When Ca at infinite dilution in β1-Cu₃Al [#225] is calculated with r2SCAN, the solution energy of Ca on the Al site is 1.44 eV, the E_sol(Ca_Al) at the solubility limit is 2.12 eV and the volume change per Ca atom substituting for Al is 12.6 Å3.